Computed values

HSE06 predicts that rhombohedral Sr2IrPt in R3m has a calculated bandgap energy of 0.00 eV.
HSE06 gives antiperovskite Sc3InN in Pm-3m a heat of formation of -1.23 eV atom⁻¹.
PBEsol predicts that monoclinic LiLu2NbO6 in P2_1/c (+1.6% (010) biaxial strain, out-of-plane dimension fixed) has a CBM effective mass of 1.31 m0.
HSE06 gives triclinic ordered Cs0.5Rb1.5Cd2OTe2 in P1 (remark: doubtful: it includes the strain energy of another functional's geometry) a heat of formation of -0.99 eV atom⁻¹.
r2SCAN gives tetragonal VMnNi2 in I4/mmm (remark: doubtful) a mean atomic volume of 11.7 Å³ per atom.
MACE-MPA-0 (machine-learned potential) predicts that tetragonal TmAgTe2 has a mean atomic volume of 29.1 Å³ per atom.
rigid-ion Morse (force field) gives tetragonal BaTiO3 in P4mm (under +1.8% shear between [100] and [001]) (remark: doubtful) a strain-induced change in total energy of 1.694 meV/atom and a σ_shear of 2.351 GPa.
BEEF-vdW gives CaPdO3 in P63/mmc a CBM effective mass of 1.00 m0.
PBEsol+DMFT gives rhombohedral TiTa2SiC4 in R3m a max. long-lived d moment (PM state) of 0.016 μ_B, a largest unscreened (instantaneous) d-shell local moment of 1.486 μ_B and a quasiparticle mass enhancement factor m*/m_b of 1.025.
HSE06 gives tetragonal CaAuBi in P4/nmm a calculated bandgap energy of 0.00 eV.
r²SCAN+rVV10 predicts that monoclinic C8H6Se2 in P2_1/c (in the unit cell of C8H6S2) has a calculated E_g (direct) of 2.478 eV.
MS-B86bl gives tetragonal MnCo3Pt2Ni2 in P-4m2 a mean density of states in a window of roughly ±0.2 eV centred on E_F of 0.531 states/eV per atom, a near-E_F spin polarization of -36.15 % and a largest on-site spin moment of 3.660 μ_B.